DFT results

Ti at the Σ3 (111)[1-10] symmetric tilt grain boundary in fcc Cu (one solute atom per 0.66 nm²) was studied in DFT-PBEsol (remark: the same calculation in r2SCAN missed its lab check), where its segregation energy at the most stable site, relative to a substitutional site in bulk Cu (negative = favorable segregation) equals 0.02 eV. Si at the Cu(111)/TaN(0001) coincidence interface with Ta-terminated WC-type TaN (0.66 nm² of interface per solute atom, surface cell ratio 4:3, relative rotation 30°, residual TaN strain -0.6% / -0.6%) was studied in DFT-PBEsol (remark: not checked against measurements; an idealized interface, with no sites tried inside the TaN), where its segregation energy at the most stable site, relative to a substitutional site in bulk Cu (negative = favorable segregation) equals -0.50 eV. zinc at the coincidence-lattice interface of copper (111) with the titanium-terminated (111) face of TiN (0.66 nm² of interface per solute atom, surface cell ratio 4:3, relative rotation 30°, residual TiN strain -2.4% / -2.4%) was studied in RPBE (remark: not checked against measurements; an idealized interface, with no sites tried inside the TiN), where its segregation energy at the most stable site, relative to a substitutional site in bulk Cu (negative = favorable segregation) equals -0.07 eV. P at the Cu/SiO<sub>2</sub> coincidence phase boundary, (111) plane of Cu against the O-terminated (0001) plane of α-quartz SiO<sub>2</sub> (0.66 nm² of interface per solute atom, surface cell ratio 4:1, relative rotation 0°, residual SiO<sub>2</sub> strain 2.8% / 2.8%) was studied in RPBE (remark: not checked against measurements; an idealized interface, with no sites tried inside the SiO2), where its segregation energy at the most stable site, relative to a substitutional site in bulk Cu (negative = favorable segregation) equals -1.03 eV. In impurity at the coincidence interface of (111)-oriented Cu and (0001)-oriented Ru (interfacial solute density of one atom per 0.72 nm², 13:12 surface cells in coincidence at 16.1°, ruthenium layer strained by -2.7% and -2.7%) was studied in DFT-PBEsol (remark: not checked against measurements; an idealized interface, with no sites tried inside the Ru), where its segregation energy at the most stable site, relative to a substitutional site in bulk Cu (negative = favorable segregation) equals -0.26 eV. F segregant at the coincidence interface between Cu(111) and β-Si<sub>3</sub>N<sub>4</sub>(0001) (0.50 nm² of interface per solute atom, surface cell ratio 9:1, relative rotation 0°, residual Si<sub>3</sub>N<sub>4</sub> strain -0.3% / -0.3%) was studied in DFT-PBEsol (remark: not checked against measurements; an idealized interface, with no sites tried inside the Si3N4), where its segregation energy at the most stable site, relative to a substitutional site in bulk Cu (negative = favorable segregation) equals -2.41 eV. Cl at the coincidence boundary between Cu (111) and hexagonal wurtzite AlN (0001) terminated by Al (0.72 nm² of interface per solute atom, surface cell ratio 13:9, relative rotation 13.9°, residual AlN strain -2.2% / -2.2%) was studied in DFT (r2SCAN) (remark: not checked against measurements; an idealized interface, with no sites tried inside the AlN), where its segregation energy at the most stable site, relative to a substitutional site in bulk Cu (negative = favorable segregation) equals -1.88 eV. Within DFT-PBEsol, Mg at the Cu(111)/3C-SiC(111) coincidence interface with Si-terminated SiC (0.72 nm² of interface per solute atom, surface cell ratio 13:9, relative rotation 13.9°, residual SiC strain -1.4% / -1.4%) (remark: not checked against measurements; an idealized interface, with no sites tried inside the SiC) is found to have a segregation energy at the most stable site, relative to a substitutional site in bulk Cu (negative = favorable segregation) of -0.22 eV. Si at the coincidence-site-lattice (CSL) interface of Cu(111) and trigonal Ta<sub>2</sub>N(0001) with Ta termination (substituting for Cu 3.1 Å from the interface plane, one solute atom per 0.72 nm², matched at 13:9 surface cells, rotated by 13.9°, Ta<sub>2</sub>N strained by -1.2% and -1.2%) was studied in DFT (r2SCAN) (remark: not checked against measurements; an idealized interface, with no sites tried inside the Ta2N), where its ΔE<sub>seg</sub> (bulk Cu substitutional reference, negative = exothermic segregation) equals -0.05 eV.